Relaxed structures from a DFT study of interstitial O near the interface of SiO2 on Si3N4

They can include metastable forms and reference structures, such as a clean host or a free molecule. Learned potentials proposed many of the starting structures, and made any amorphous part.

A periodic cell (H22N162O151Si194), relaxed in HSE06:
529
Lattice="11.3 11.3 0 -11.3 11.3 0 0.0291 0.0511 25.4063" pbc="T T T"
O 6.163 10.132 0.096
O -2.746 17.619 0.083
Si 0.947 19.218 0.092
Si 6.825 8.646 0.211
O -5.012 10.107 0.153
N 1.767 6.467 0.348
Si -4.471 8.581 0.266
Si -8.121 9.696 0.342
Si 3.174 9.72 0.311
O -0.88 10.523 0.299
O 10.524 10.609 0.317
O -2.324 5.872 0.367
N -0.618 7.829 0.416
N -0.7 19.178 0.426
N 1.601 17.728 0.588
Si -1.703 2.248 0.695
Si -1.676 13.511 0.741
O 4.972 5.919 0.762
N 4.141 8.354 0.811
O -0.255 2.945 0.946
N -7.152 8.343 0.89
N 1.633 9.257 0.874
O 4.975 17.2 0.853
N 1.627 20.576 0.905
Si -5.222 16.07 1.021
Si 1.118 2.027 1.056
N -7.541 11.121 1.093
N 3.72 11.14 1.103
Si 6.118 16.077 1.116
Si 1.191 13.269 1.165
N -3.049 14.335 1.226
Si -1.604 17.917 1.199
N -3.035 3.084 1.304
Si 3.445 3.827 1.309
Si -5.817 10.878 1.283
Si 5.453 10.912 1.279
O -0.251 14.255 1.288
Si -1.313 6.586 1.409
Si 3.478 15.127 1.435
O -0.962 16.451 1.409
N -5.071 12.315 1.596
N 6.244 12.315 1.641
O 2.528 2.539 1.66
O 2.617 13.769 1.664
N -6.245 14.799 1.69
N 6.579 7.967 1.796
N -2.061 12.129 1.809
N 9.242 12.163 1.825
N 5.099 14.793 1.752
N -4.688 7.951 1.863
Si -0.717 11.043 1.853
Si 10.609 11.138 1.885
N -0.109 5.494 2.002
Si 1.509 6.126 1.968
Si -3.563 12.857 2.054
Si 7.752 12.88 2.087
N 0.661 0.893 2.222
N 0.68 12.037 2.176
N 2.705 4.961 2.33
N -4.205 16.56 2.343
Si 1.691 17.564 2.272
Si -6.277 8.412 2.43
Si 4.997 8.418 2.363
N -4.193 5.269 2.458
N 2.734 16.232 2.457
Si 1.281 9.171 2.574
Si 1.321 20.599 2.61
Si -5.81 13.453 2.69
Si -3.309 15.164 2.737
Si -0.42 15.463 2.699
Si -3.275 3.874 2.823
N -0.357 9.709 2.843
N -6.107 10.058 2.823
N 5.169 10.055 2.796
Si 5.506 13.437 2.753
N -2.214 18.437 2.784
N -2.154 7.088 2.907
Si 3.724 11.019 2.903
Si -7.539 11.05 2.891
Si -3.953 18.203 2.896
H -1.013 20.341 2.888
N -0.33 21.091 2.866
Si -3.909 6.907 2.984
H -1.053 8.98 2.951
N 1.468 7.526 3.078
N 1.705 19.043 3.179
N 0.456 16.873 3.34
N -4.258 13.832 3.373
N 7.071 13.82 3.434
Si -0.321 4.605 3.456
H 3.612 6.89 3.485
N 2.372 10.136 3.52
N -8.921 10.299 3.53
N 0.816 14.5 3.548
H 3.786 18.034 3.514
N -7.002 12.585 3.624
N -1.821 15.044 3.593
N 0.883 3.424 3.74
N -1.807 3.827 3.739
N 4.405 7.478 3.688
N 4.274 12.575 3.659
Si 0.718 1.698 3.839
Si 2.386 4.241 3.846
N -6.86 7.465 3.75
Si 0.702 12.831 3.811
Si 2.046 15.644 3.948
H -1.569 1.844 4.092
H -1.571 13.091 4.087
N -0.861 12.444 4.396
Si -1.625 18.078 4.385
N -0.821 1.277 4.457
Si -1.637 6.696 4.54
N 6.834 7.297 4.543
N -0.014 17.653 4.46
N -0.13 5.979 4.642
N -4.445 7.366 4.62
N 2.428 5.665 4.729
Si 1.349 6.907 4.728
N 2.41 17.062 4.847
Si 1.5 18.442 4.826
N 1.939 12.354 4.916
N -9.338 12.482 4.947
N 3.449 3.533 4.981
N -2.738 16.84 4.999
N -2.847 5.528 5.125
Si 5.259 7.176 5.145
Si 1.903 10.641 5.117
Si -9.37 10.76 5.14
Si -7.762 13.177 5.109
Si 3.446 13.185 5.117
N 3.161 14.829 5.07
Si -6.02 7.18 5.216
H 7.434 13.733 5.206
H -3.841 13.805 5.151
Si -2.144 15.295 5.317
Si -2.252 3.993 5.461
N 0.332 10.334 5.681
N 0.362 21.705 5.679
Si -1.007 11.538 5.771
Si 10.306 11.595 5.781
N -2.017 19.073 5.768
Si -3.482 6.818 5.95
N -2.005 7.744 5.87
N -3.179 14.05 5.897
Si -3.454 18.083 5.853
Si 3.322 4.984 5.955
N 4.885 5.646 6.01
N 8.082 13.985 5.963
Si 3.308 16.283 5.99
N 4.9 16.917 6.037
N 1.881 7.68 6.215
N 3.098 10.107 6.244
N -8.155 10.168 6.234
N -2.367 10.636 6.282
N 8.944 10.664 6.259
H -0.279 16.227 6.253
N 1.923 19.111 6.344
H -0.426 4.971 6.357
H -5.683 10.672 6.419
H 5.566 10.668 6.396
N 5.102 8.245 6.539
N -0.992 15.56 6.52
N -1.098 4.272 6.647
N -6.186 8.258 6.605
N -7.074 12.848 6.671
N 4.171 12.833 6.672
Si 3.393 8.495 6.796
Si -1.988 20.358 6.85
Si -7.869 8.575 6.889
Si -1.981 9.051 6.915
Si 4.296 11.128 6.951
Si -6.952 11.153 6.957
N -0.555 0.831 7.323
N -0.537 12.128 7.285
N -4.239 17.812 7.336
N 2.302 5.157 7.369
N -4.265 6.523 7.421
Si 0.373 10.61 7.382
Si -5.466 16.549 7.402
N 2.327 16.513 7.434
Si 0.365 21.917 7.385
Si -3.774 13.792 7.488
Si 5.822 16.54 7.454
Si 7.49 13.762 7.552
N -5.187 14.83 7.618
Si 1.857 6.779 7.743
N 7.73 9.13 7.713
Si 8.007 10.867 7.738
N 6.088 14.814 7.66
Si 6.375 8.095 7.816
N -3.564 9.136 7.775
Si -3.291 10.877 7.753
Si 1.908 18.128 7.82
Si -4.921 8.105 7.891
N 6.819 12.141 7.907
N -4.459 12.172 7.898
N -0.535 20.559 7.937
N -0.526 9.267 7.968
N -9.645 11.493 8.124
N 1.652 11.485 8.13
Si 4.69 13.829 8.081
Si -6.577 13.852 8.078
Si -0.977 15.097 8.145
Si -1.02 3.773 8.24
N 0.642 14.444 8.228
N 0.616 3.139 8.268
N 3.203 7.668 8.321
Si 0.558 1.477 8.403
Si 0.563 12.782 8.379
N -2.312 14.024 8.437
N 3.245 19.016 8.408
N -2.347 2.695 8.5
Si 1.985 4.049 8.624
Si 1.989 15.367 8.641
N -7.047 10.849 8.685
N 4.235 10.829 8.68
N 4.961 5.524 8.829
N 0.614 6.939 8.943
N -7.995 14.386 8.868
N 3.298 14.392 8.889
N 4.959 16.823 8.883
N 0.638 18.273 8.978
N 8.902 11.137 9.176
N -2.386 11.175 9.177
Si 5.683 11.65 9.22
Si -5.596 11.677 9.225
Si 0.266 8.588 9.305
Si 0.248 19.915 9.304
Si 4.344 6.992 9.422
N 5.67 8.115 9.437
Si -8.679 10.971 9.418
Si 2.617 10.955 9.421
Si -6.931 6.995 9.487
N -5.61 8.12 9.504
Si -1.859 12.782 9.55
N -1.035 16.173 9.49
N -1.052 4.843 9.58
Si 9.435 12.734 9.566
H 5.315 16.244 9.633
H -5.956 16.274 9.588
N 5.112 13.134 9.7
N -6.167 13.163 9.697
N 1.715 9.536 9.858
N -0.181 12.58 9.942
N 1.7 20.865 9.859
N -0.186 1.246 9.96
H -1.92 16.178 9.975
H -1.907 4.831 10.114
N 1.732 4.816 10.155
Si 0.271 5.726 10.197
N 1.717 16.111 10.18
Si 0.266 17.038 10.191
N 6.493 10.627 10.277
N -4.795 10.654 10.289
Si -7.704 13.593 10.401
Si 3.588 13.584 10.412
N -8.863 12.293 10.649
Si -3.212 11.199 10.663
Si 8.074 11.163 10.663
N 2.43 12.283 10.651
Si 5.905 9.115 10.816
N -0.372 8.671 10.894
Si -5.385 9.144 10.856
N -2.827 12.902 10.946
N -0.381 19.993 10.897
N 3.895 6.477 11.013
H -2.479 7.03 11.04
N 8.464 12.858 10.959
H -2.479 18.345 11.018
N 3.897 17.77 11.062
Si 2.953 5.013 11.335
Si 0.672 12.163 11.346
Si 0.677 0.852 11.361
Si 2.94 16.309 11.361
Si 1.195 9.209 11.457
Si 1.196 20.513 11.459
N -7.614 14.767 11.701
N 3.68 14.76 11.715
N -0.107 6.242 11.833
Si -1.305 7.528 11.769
N -0.122 17.548 11.828
Si -1.311 18.839 11.76
O 7.077 8.733 11.908
O -4.203 8.762 11.931
N -6.79 9.162 11.917
N 4.503 9.154 11.879
N 8.728 10.748 12.221
N -2.566 10.791 12.224
Si -7.513 7.633 12.325
Si 3.788 7.627 12.292
N -10.317 10.679 12.268
N 0.962 10.68 12.255
N 2.066 8.011 12.382
N 2.059 19.311 12.387
Si -2.196 12.505 12.466
Si 9.102 12.461 12.472
N -0.493 1.584 12.58
N -0.486 12.907 12.572
O 2.263 5.417 12.763
O 2.24 16.71 12.784
Si 1.181 6.613 12.919
O -5.692 16.033 12.931
Si 1.166 17.916 12.925
Si 7.458 9.932 12.984
Si -3.822 9.963 13
N -5.185 11.07 13.024
N 6.11 11.057 13.004
O 5.601 16.036 12.953
N -1.678 8.155 13.32
Si -6.654 10.239 13.312
Si 4.638 10.232 13.275
Si -6.771 14.832 13.251
Si 4.53 14.824 13.258
N -1.681 19.456 13.315
H -1.094 8.955 13.535
O -8.003 11.118 13.511
O 3.294 11.118 13.469
H -1.111 20.269 13.519
O 8.053 12.938 13.642
O -3.257 12.979 13.629
O -5.893 13.539 13.595
O 5.419 13.534 13.586
N 4.666 7.049 13.738
N -6.638 7.056 13.769
Si -9.565 10.751 13.789
Si 1.735 10.756 13.765
Si -5.292 5.961 13.928
O -3.849 6.756 13.899
Si 6.526 12.44 13.929
Si -4.772 12.459 13.938
Si -5.283 17.259 13.905
O -3.837 18.047 13.885
Si 0.124 1.877 14.123
Si 0.122 13.179 14.123
O 1.163 3.102 14.209
O 1.134 14.423 14.247
O 0.861 6.893 14.494
Si -2.886 7.945 14.515
O 0.857 18.198 14.505
Si -2.885 19.24 14.51
O 3.59 3.73 14.604
O 1.542 9.44 14.65
N 7.574 9.441 14.635
N -3.701 9.46 14.646
O -10.337 11.88 14.607
O 0.986 11.894 14.591
O 3.588 15.013 14.61
O 1.538 20.735 14.672
N 4.858 9.545 14.863
N -6.418 9.553 14.898
O -1.058 2.116 15.176
Si 4.527 7.921 15.223
O -1.081 13.362 15.166
O -5.107 5.164 15.337
Si -6.765 7.93 15.255
O -5.098 16.459 15.312
Si 2.236 3.303 15.42
Si 1.546 8.039 15.435
O 6.409 11.83 15.442
Si 2.234 14.61 15.434
O -4.87 11.846 15.453
Si 1.547 19.334 15.455
Si -4.986 10.21 15.626
Si 6.284 10.195 15.607
O 3.061 7.644 15.822
O 3.065 18.951 15.84
O -2.206 7.764 15.964
O -2.19 19.074 15.956
O -5.659 7.403 16.347
O 5.649 7.406 16.305
O -8.894 13.193 16.255
O 2.403 13.204 16.275
O 1.536 4.391 16.452
O 1.559 15.709 16.469
Si -4.972 5.967 16.728
Si -4.959 17.275 16.695
Si -1.072 1.988 16.778
O -0.798 5.814 16.818
O 0.806 8.271 16.841
Si -1.085 13.287 16.771
O -0.771 17.138 16.831
O 0.833 19.555 16.878
Si -2.01 6.792 17.234
O -5.131 9.996 17.24
O 6.11 9.988 17.219
O -2.57 12.885 17.191
O 8.734 12.88 17.158
Si -1.998 18.103 17.228
O 0.071 0.969 17.27
O -3.478 6.088 17.342
O 0.064 12.286 17.281
O -3.466 17.395 17.314
Si 0.205 4.678 17.378
Si -9.623 12.209 17.378
Si 1.668 12.223 17.39
O -0.736 14.697 17.421
Si 0.215 15.983 17.377
O -0.724 3.378 17.476
O -9.344 10.589 17.501
O 1.934 10.6 17.491
O -5.823 16.444 17.733
O 5.468 16.424 17.764
Si 1.15 9.284 18.07
Si 1.205 20.563 18.106
O -6.629 14.125 18.39
Si 7.961 13.098 18.548
O 4.65 14.119 18.483
Si -5.471 10.794 18.617
Si 5.805 10.795 18.597
Si -3.339 13.116 18.581
O -4.041 14.576 18.648
O 7.258 14.556 18.63
O -1.66 7.513 18.657
O -0.292 9.727 18.672
O -6.924 11.494 18.747
O -4.468 12.02 18.732
O 6.823 12.01 18.683
O -9.05 12.888 18.734
O -1.657 18.817 18.655
O -0.228 21.002 18.727
O 4.357 11.494 18.784
O 2.229 12.886 18.759
Si -5.516 15.245 18.752
Si 5.79 15.227 18.783
O 0.555 5.086 18.885
O 0.564 16.333 18.899
Si -7.486 12.967 19.132
O 1.981 8.431 19.19
Si 3.782 12.954 19.196
O 2.063 19.715 19.219
Si -1.361 8.859 19.528
Si -1.344 20.152 19.538
O -2.269 12.819 19.746
O 9.044 12.79 19.699
O -2.787 9.553 19.805
O 8.538 9.583 19.759
O -5.3 9.856 19.934
O 6.01 9.852 19.903
O 3.671 6.537 20.107
O -5.617 15.995 20.173
O 5.731 15.96 20.214
O 3.771 17.846 20.216
Si 0.669 4.968 20.488
Si 2.385 7.478 20.451
Si 0.664 16.26 20.502
Si 2.444 18.755 20.491
O 1.771 3.81 20.726
O -7.412 13.434 20.674
Si 7.34 9.857 20.827
O 3.813 13.38 20.756
O 1.749 15.102 20.808
O 1.201 6.45 20.919
Si -3.98 9.839 20.879
O 1.235 17.734 20.902
Si 4.705 5.665 21.018
O -0.692 8.782 21.015
O -0.726 20.047 21.046
Si 4.779 16.915 21.101
Si 8.958 12.282 21.232
O -0.716 4.536 21.265
Si -2.376 12.301 21.275
O -0.747 15.872 21.263
Si 3.076 3.258 21.5
O -3.67 11.322 21.512
O 7.648 11.33 21.474
O 10.23 11.358 21.606
Si 3.053 14.543 21.581
O 2.798 8.441 21.701
O -1.104 11.38 21.652
O 2.805 19.684 21.777
O 3.915 4.578 21.93
O 5.527 6.727 21.882
O -5.61 6.552 22.023
O -4.117 8.713 22.038
O 7.212 8.738 21.986
O 8.927 13.693 22.027
O 3.94 15.838 21.974
Si -0.497 9.963 22.135
O -2.409 13.719 22.072
Si -0.497 21.244 22.142
Si -1.31 3.55 22.447
O 1.075 10.27 22.393
O 1.077 21.494 22.435
Si -1.348 14.9 22.454
Si 6.653 7.432 22.779
O -8.682 13.776 22.811
Si -4.569 7.401 22.905
O 2.585 13.833 22.937
O -0.06 2.698 22.992
Si 2.14 9.194 22.963
O -0.083 14.061 22.978
O -3.484 17.625 22.991
Si 2.13 20.422 23.036
O -3.286 6.482 23.291
O -1.223 9.412 23.466
O -1.232 20.758 23.489
Si 1.361 2.95 23.676
O -2.033 4.328 23.672
O 1.407 4.628 23.748
Si 1.294 14.323 23.741
O -2.039 15.697 23.695
O 1.23 8.135 23.793
O 1.323 15.981 23.891
O 1.24 19.37 23.904
O 3.634 6.551 24.004
O -8.112 9.759 24.099
O 3.175 9.813 24.062
O 3.521 17.858 24.177
Si -3.183 16.691 24.283
Si -3.018 5.355 24.44
N -5.266 7.754 24.432
N 6.081 7.782 24.361
Si 2.503 5.507 24.575
H 9.499 13.126 24.726
H -1.452 13.168 24.763
Si 2.4 16.822 24.78
O 1.455 1.894 24.9
O -4.488 15.954 24.939
O -4.419 4.756 25.039
O 1.246 13.282 24.981
Si 4.67 7.171 25.124
Si -1.396 9.201 25.053
Si -1.392 20.621 25.084
O 3.315 4.236 25.17
Si -6.652 7.142 25.212
O -2.909 8.802 25.313
O 3.251 15.556 25.305
Si 1.039 7.977 25.384
O 8.37 9.095 25.376
